DFT results

formula & symmetry & case & theory & remark & result & lab value \\
\hline
CdGdCsSe$_3$ & Cmcm & - & PBE+U & - & magnetic moment 0.00 μ_B/atom & - \\
ordered Sn$_{0.5}$Si$_{0.5}$O$_2$ & Cmmm & biaxial ε$_∥$ = -3%, (001) plane & LDA & - & average volume per atom 9.3 A^3/atom & - \\
Li2O & Fm-3m & +1.2% biaxial strain in the (110) plane & PBE & - & calculated direct gap E$_g$,dir 5.255 eV & - \\
GaCuCd$_4$O$_6$ & P2/m & pressurized to 3 GPa & PBEsol & - & electronic DOS in a window of about ±0.4 eV centered on the Fermi energy 0.165 states/eV per atom & - \\
AlRhRu & I4mm & - & PBEsol & doubtful: it includes the strain energy of another functional's geometry & enthalpy of formation -0.37 eV atom⁻¹ & - \\
ordered Ge$_{1.5}$Si$_{1.5}$N$_4$ & Pm & - & PBEsol & - & directionally averaged hole effective mass (harmonic mean) 1.290 m₀ & - \\
sodium lanthanum sulfide & I4$_1$/amd & - & PBE+D3 & - & enthalpy of formation -2.02 eV atom⁻¹ & - \\
ordered MgSe$_{0.5}$Te$_{0.5}$ & Pmn2$_1$ & - & PBEsol+D3 & - & electron band mass 0.18 m₀ & - \\
alpha-cristobalite silica & - & - & HSE06@PBE & - & calculated E$_{gap}$ 7.33 eV & SiO2 (phase not stated): band gap 9.0 eV (300 K) \\
AgLi$_2$Cl$_3$ & C2/m & - & SevenNet-0+D3(BJ) (machine-learned potential) & - & frequency of the lowest Γ-point optical mode (negative values denote imaginary frequencies) 50.74 1/cm & - \\
α-cristobalite-like CO2 & P41212 & - & HSE06@PBE & - & calculated E$_{gap}$ 9.07 eV & - \\
ordered W$_{0.5}$Mo$_{0.5}$Se$_{0.25}$S$_{1.75}$ & Cm & - & PET-OMat-S+D3(BJ) (machine-learned potential) & - & average volume per atom 17.8 A^3/atom & - \\